Within DFT-PBEsol, Pd5Ag (space group P4/mmm) (remark: without LO-TO splitting) is found to have a highest phonon wavenumber at q = 0 (without LO–TO splitting) of 221 cm⁻¹.
Within DFT-PBEsol, Au2AgNiIn2 (space group C2, monoclinic) (+3% biaxial strain in the (010) plane, other dimensions held) (remark: without LO-TO splitting) is found to have a highest phonon wavenumber at q = 0 (without LO–TO splitting) of 198 cm⁻¹.
Cu3Ag (space group P-6m2) was studied in WC (remark: without LO-TO splitting), where its highest phonon wavenumber at q = 0 (without LO–TO splitting) equals 247 cm⁻¹.
Au2SnBr6 (space group R-3, rhombohedral) (at 4 GPa) was studied in optB88-vdW (remark: without LO-TO splitting), where its highest phonon wavenumber at q = 0 (without LO–TO splitting) equals 196 cm⁻¹.